Simulation summary

Substitutional Zn on the Sn site adjacent to substitutional Ga on the Sn site in tetragonal rutile SnO2 (charge -2, spin 1/2, about Cs symmetry, nucleus: Sn with 6 O at 1.99 to 2.14 Å, 2.14 Å from the atom with the most spin) was studied in r²SCAN on HSE06 geometries (remark: the isotropic part lacks core polarization), where its isotropic component of the tin-119 hyperfine tensor equals 174 MHz and its anisotropic ¹¹⁹Sn hyperfine coupling constant b (A∥ = a + 2b) equals 7.78 MHz. Within PBEsol on HSE06 geometries, substitutional Sn on the Ga site adjacent to substitutional Mg on the Ga site in β-Ga2O3 (C2/m, #12) (charge +1, spin 1/2, on the Ga site with 6 O at a mean 2.00 Å and the Ga site with 6 O at a mean 2.00 Å, about C1 symmetry, nucleus: Sn with 6 O at 1.99 to 2.11 Å, part of the defect, 4.82 Å from the atom with the most spin) (remark: the isotropic part lacks core polarization) is found to have an isotropic component of the tin-119 hyperfine tensor of 7.64 MHz and an anisotropic ¹¹⁹Sn hyperfine coupling constant b (A∥ = a + 2b) of -0.14 MHz. Substitutional Sn on the Ga site adjacent to substitutional N on the As site in zinc-blende GaAs (charge 0, spin 1/2, about C3v symmetry, nucleus: Sn with 1 N at 2.37 Å and 3 As at 2.67 to 2.68 Å, part of the defect, 2.37 Å from the atom with the most spin) was studied in HSE06 (remark: the isotropic part lacks core polarization), where its isotropic component of the tin-119 hyperfine tensor equals -8541 MHz and its anisotropic ¹¹⁹Sn hyperfine coupling constant b (A∥ = a + 2b) equals -27.5 MHz. Within PBEsol on HSE06 geometries, Lu on Hf's site next to Sn on Hf's site in monoclinic HfO2 (P21/c) (charge +1, spin 1, about C1 symmetry, nucleus: Sn with 6 O at 2.00 to 2.14 Å, part of the defect, 4.49 Å from the atom with the most spin) (remark: the isotropic part lacks core polarization) is found to have an isotropic component of the tin-119 hyperfine tensor of 47.9 MHz and an anisotropic ¹¹⁹Sn hyperfine coupling constant b (A∥ = a + 2b) of 1.53 MHz. Within DD-PBE0 on HSE06 geometries, substitutional Sn on the Si site adjacent to substitutional Hf on the Si site in α-quartz SiO2 (P3221, #154) (charge +1, spin 1/2, about C1 symmetry, nucleus: Sn with 4 O at 1.90 to 2.01 Å, part of the defect, 2.01 Å from the atom with the most spin) (remark: the isotropic part lacks core polarization) is found to have an isotropic component of the tin-119 hyperfine tensor of 409 MHz and an anisotropic ¹¹⁹Sn hyperfine coupling constant b (A∥ = a + 2b) of 15.9 MHz. A N monovacancy adjacent to substitutional Sn on the Ga site in alpha-GaN (charge +1, spin 1/2, about C1 symmetry, nucleus: Sn with 3 N at 2.10 to 2.13 Å, part of the defect, 3.04 Å from the atom with the most spin) was studied in HSE06 (remark: the isotropic part lacks core polarization), where its isotropic component of the tin-119 hyperfine tensor equals -1221 MHz and its anisotropic ¹¹⁹Sn hyperfine coupling constant b (A∥ = a + 2b) equals -120 MHz.